Computed values

1. SnGaBr5 in Immm: optB88-vdW (remark: doubtful: it includes the strain energy of another functional's geometry) E_form -1.04 eV per atom